Computed values

GGA-PBE run on AlP, thin (110)-oriented layer, thickness ≈ 10 Å finished: electron affinity = 4.73 eV
PBE+D3(BJ) run on WMoSe4 [Pmma], sheet, 2 layers finished: electron affinity = 3.89 eV
GGA-PBE run on CaSc2ZrO6 [P21/c], (010) surface, 10.3 Å film finished: electron affinity = 3.46 eV
r2SCAN+D4 run on skippenite (Bi₂Se₂Te) [R3̄m], 2D sheet, layer count 1 finished: electron affinity = 4.69 eV
PBE0@PBE run on Zn₂SSe (010) surface [Pmc2₁], thickness t = 20.2 Å finished: electron affinity = 3.25 eV
r2SCAN meta-GGA run on beta-NaS (112̄0) surface, thickness t = 8.9 Å finished: electron affinity = 2.40 eV
HSE06@PBE run on KF, thin (001)-oriented layer, ca. 14 Å thick, outermost potassium exchanged for rubidium finished: electron affinity = 0.60 eV
r2SCAN meta-GGA run on In₈Te₄SeS₃, 2D sheet (remark: doubtful) finished: electron affinity = 4.02 eV